DFT results

According to r2SCAN, HfGa3Al2 (No. 65) has a C_abs/V of a small sphere in water (400–700 nm) of 8.1 μm²/μm³ and a C_abs/V of a small sphere in water (700–1350 nm) of 2.9 μm²/μm³.